Computed values

- ZnTe (F-43m), vacancy of Te next to a vacancy of Te, in its lowest form at each charge: DD-r²SCAN (remark: not checked against measurements) (0/2+) CTL above the VBM 1.14 eV, linear pressure coefficient of ε(+2/0) − E_VBM -139 meV/GPa, pressure coefficient of the energy separation from the (+2/0) level up to the CBM 244 meV/GPa
- C (carbon) (Fd-3m), Zr_C center, net spin 1 μB at charge +1 and 0 μB at charge 0: HSE06 (0/+) CTL above the VBM 0.47 eV, (0/+) CTL below the CBM 4.82 eV
- diamond cubic Si (Fd-3m), Zn on Si's site next to Zn on Si's site, net spin 1 μB at charge -1 and 0 μB at charge -2: HSE06 (remark: such energies were too low in their lab check) vertical PL energy, conduction band electron captured by the defect at q = -1 0.51 eV, E_opt (vertical), electron photoionization to the conduction band from charge -2 0.61 eV, vertical emission energy for radiative hole capture at charge state -2 0.53 eV, E_abs for hole photoemission to the valence band from q = -1 (vertical) 0.63 eV
- N_Ge + H near the GeO2/Ge(001) interface, 4.0 Å into the Ge from interface 1: HSE06 (remark: one site in one model; not checked against measurements) binding energy of H relative to a free H atom (positive if bound), charge state 0 before and after binding 3.17 eV, binding energy of H relative to a free H atom (positive if bound), charge state -1 before and after binding 2.58 eV, E_b vs. free H atom (E_F = E_V of Ge, positive if bound) 3.17 eV, E_b vs. free H atom (E_F at Ge midgap, positive if bound) 2.87 eV, E_b vs. free H atom (E_F = E_C of Ge, positive if bound) 2.75 eV
- adsorbate-free Re(0001), N atom (in C2H6N; bonded to 2 C, and to 2 Re of the surface) of the adsorbed product of the step SiMe3(NMe2) → SiMe3* + NMe2*, coverage 0.95 per nm²: r²SCAN+rVV10 (remark: the product may have lower forms) N–C bond length 1.47 Å, length of the N-Re bond to the substrate 2.19 Å, vertical distance above the highest heavy atom of the adsorbate-free surface 1.8 Å
- VSi2 (P6222), interstitial O, most stable site, O taken from H2O with release of H2: r²SCAN+rVV10 on rescaled r²SCAN geometries (remark: not checked against measurements) dissolution energy neglecting zero-point vibrations 2.58 eV, ΔE_sol (with r2SCAN ZPE correction) 2.38 eV
- short-circuited TiN(111)/AlN(0001)/TiN(111) capacitor with a wurtzite film and Ti-terminated electrodes, 8 cation planes thick, rock-salt TiN strained to fit the film, abrupt single-domain model, with 1/3 N removed for each outermost cation at its top interface, at the top electrode: PBEsol with a finer k-mesh on r²SCAN+rVV10 geometries (remark: the same calculation in r2SCAN+rVV10 missed its lab check; sensitive to spin; includes any change in the interface's bonding) n-type SBH difference between polarization states (away from minus toward the electrode) -0.67 eV
- CH3 adsorbed on Al/Cu-terminated θ-CuAl2 (101) slab: detailed balance with unit sticking on r²SCAN+rVV10//rev-vdW-DF2 (remark: the same calculation in rev-vdW-DF2 missed its lab check on binding energies) log10(k_des/s⁻¹) at 200 °C -6.4, log10(k_des/s⁻¹) at 300 °C -2.6, log10(k_des/s⁻¹) at 400 °C 0.1